Crystal & Space group & Case & lab value & Theory & Remark & Result \\
\hline
GeSi$_{3}$C$_{3}$Sn & Pm & - & - & PET-OMAD-S (machine-learned potential) & - & bulk modulus K 142 GPa \\
Ga4Sn3GeSe4 & Cm & - & - & DFT (LDA) & - & electronic density of states near the Fermi level (within about 0.4 eV) 0.219 states/eV per atom \\
Zr$_{4}$LiCu & Cmmm & - & - & DFT (PBEsol) & - & bulk modulus K 93 GPa \\
GST124 & R3m & - & GeSb2Te4 (phase not stated): formation enthalpy -92 kJ/mol, or -0.136 eV/atom & optB88-vdW & - & heat of formation -0.11 eV/atom \\
Ga$_{3}$NPAs & P3m1 & - & - & hybrid DFT (HSE06) & doubtful: it includes the strain energy of another functional's geometry & heat of formation -0.21 eV/atom \\
Ba3HfZrTiO9 & P3m1 & +2% biaxial strain in the (0001) plane & - & DFT (PBEsol) & - & strain energy 11.12 meV/atom; avg. in-plane stress (+ = tension) 6.313 GPa \\
Hf$_{2}$SnS$_{3}$Se$_{3}$ & P3m1 & - & - & r2SCAN+D3(BJ) & - & mean atomic volume 23.9 Å^3/atom \\
Li4AgBr5 & R3m & - & - & TASK & - & electron effective mass 0.71 m₀ \\
Sr3CaN2Br2 & Pm & - & - & PET-OMAD-S (machine-learned potential) & - & mean atomic volume 22.8 Å^3/atom \\
Zn$_{4}$InGaO$_{7}$ & P6$_{3}$/mmc & +1% uniaxial strain along [1-100] & - & DFT (PBEsol) & - & mean atomic volume 11.8 Å^3/atom \\
Ga$_{2}$In$_{5}$As$_{2}$Sb$_{5}$ & R3m & - & - & MACE-MPA-0 (machine-learned potential) & - & bulk modulus K 45 GPa \\
Ba$_{2}$CoGe & Cm & - & - & DFT (PBEsol) & - & mean atomic volume 33.3 Å^3/atom \\
Ru$_{2}$Ir$_{2}$Co & Immm & - & - & optB88-vdW & - & magnetic moment 0.14 μB/atom \\
2H-chromium disulfide & - & - & - & rVV10 & - & computed energy gap 0.43 eV \\
Ta$_{2}$CrMn$_{2}$V & C2/m & - & - & DFT (r2SCAN) & doubtful; without LO-TO splitting & top zone-centre optical mode 391 cm-1 \\
silicon ditelluride & I$\bar{4}$2d & - & - & PET-MAD-S 1.6 (machine-learned potential) & - & directionally averaged lattice thermal conductivity κ$_{L}$ at 300 K 3.229 W/(m K); phonon thermal conductivity perpendicular to the c-axis at 300 K 2.848 W/(m K); lattice thermal conductivity parallel to c (300 K) 3.990 W/(m K); isotopically pure lattice thermal conductivity κ$_{pure}$ at 300 K, averaged over x, y and z 3.331 W/(m K) \\